r²SCAN predicts that ordered Mg$_{0.25}$Cd$_{0.75}$O (P-43m) has a compression modulus of 112 GPa. r²SCAN+rVV10 gives CdZn$_{2}$In$_{2}$O$_{6}$ (R3m) (at a pressure of 2.5 GPa) a mean atomic volume of 13.1 Å³/atom. HSE gives Y$_{3}$Rh$_{2}$Ag (P4/mmm) ((001) in-plane biaxial strain of -0.75%) (remark: doubtful) a D(E) averaged from about 0.2 eV below to about 0.2 eV above E$_{F}$ of 0.671 states/eV per atom. MACE-MPA-0 (machine-learned potential) predicts that Cs$_{2}$KRuH$_{6}$ (Fm-3m) has an E$_{form}$ of -0.20 eV atom⁻¹.